1. WMoRuNi (space group Pmm2): AM05 mean density of states in a window of roughly ±0.2 eV centred on EF 0.941 states/eV per atom, average band velocity magnitude at EF 3.480 10⁵ m/s
2. SiCl2F3I (space group Cmce): LDA (remark: doubtful: it relaxed to a cell whose proportions differ from the given one's by over 8%) volume 19 Å³/atom
3. Hf2TiV2Se10 (space group P-3m1): PBEsol+DMFT theoretical energy band gap 0.0 eV
4. SnSi4O9 (space group C2), at 3 gigapascals: HSE06 (remark: doubtful) electron band mass 1.36 mₑ
5. Si2C3 (space group Imma), +2.4% biaxial strain in (010), no Poisson relaxation: GFN1-xTB (tight binding) (remark: doubtful: the k-mesh, or the interpolation on it, may be too coarse) mean density of states in a window of roughly ±0.2 eV centred on EF 0.216 states/eV per atom
6. Zr3Pd4Si4 (space group Immm): MACE-MPA-0 (machine-learned potential) bulk modulus K 162 GPa
7. Cu4LiAl (space group C2/m): vdW-DF2 volume 14 Å³/atom
8. SnMg2S3 (space group P3m1): LDA directional harmonic mean hole mass ⟨1/mh*⟩⁻¹ 0.987 mₑ